{"formula": "otherwise clean Si(001)-2×1", "case": "reaction GeH3* → GeH2* + H* (decomposition of an adsorbed fragment; the group's H moves to a surface Si atom that is three or more bonds from its site, and its Ge atom bonds to a surface Si atom that is two bonds from its site) at the two atoms of one dimer (Si-GeH3 and Si-H), 2.36 nm² cell", "xc": "r²SCAN+rVV10", "remark": "its electronic state is in doubt", "ZPE correction to the barrier [eV]": -0.09}
{"formula": "a-SiO2 surface at a coverage of 4.1 F nm⁻²", "case": "etch step (*O)2SiF2 + COF2(g) → (*O)SiF3 + *OCOF (COF2 breaking the Si-O back bond), reacting Si: initial d(Si-F) = 1.56, 1.58 Å, d(Si-O) = 1.60, 1.61 Å, 1.61 Å bond broken, 1.45 nm² supercell", "xc": "r²SCAN+rVV10", "remark": "one patch of a glass that a learned potential made; one site of one small amorphous model; the surface is metastable, as it has a lower form", "ΔZPE‡ (relative to the adsorbed state) [eV]": -0.02, "ΔE_ZPE of the transition state vs. separated reactants [eV]": 0.00, "ΔZPE for reactant adsorption [eV]": 0.02, "ΔZPE of reaction, from isolated reactants to product [eV]": 0.04}
{"formula": "(2×1) Si0.5Ge0.5(100) with one hydrogen atom chemisorbed on each atom of the surface dimers", "case": "etch step (*Ge)(*GeH)(*Si)SiH + HCl(g) → (*GeH)(*Si)SiHCl + *GeH (HCl breaking the Si-Ge back bond), silicon atom with starting bonds of 1.49 Å to hydrogen, 2.36 Å to silicon and 2.40 and 2.45 Å to germanium, losing the 2.40 Å bond, 1.22 nm² simulation cell", "xc": "r²SCAN+rVV10", "remark": "one random arrangement of the alloy", "ΔZPE‡ (relative to the adsorbed state) [eV]": -0.06, "ΔE_ZPE of the transition state vs. separated reactants [eV]": -0.03, "ΔZPE for reactant adsorption [eV]": 0.03, "ΔZPE of reaction, from isolated reactants to product [eV]": 0.06}